First-principles data

Formula	Theory	Remark	Thermochemical threshold energy at 0 K [eV]
gas-phase dissociative ionization e⁻ + borazine → H5B3N3⁺ (SMILES [B]1NBNBN1) + H + 2 e⁻	ωB97M-V//ωB97X-D3(BJ)	not checked against measurements	11.21